When a C atom (bonded to 2 H, and to O and Hf of the surface) of intact adsorbed CH2 on hydroxylated monoclinic HfO2(-111) surface (2.3 terminal OH/nm², 2.3 bridging OH/nm²) (adsorbate coverage of 0.76 per nm²) is calculated with PBEsol ΔSCF on r²SCAN+rVV10 geometries (remark: its lab check passed, but had no case like this; at best metastable, as a reacted form is lower; a bond of the surface opens), the C 1s core ionization energy (relative to the vacuum level of the surface with no adsorbate, calibrated using one experimental peak) is 289.35 eV.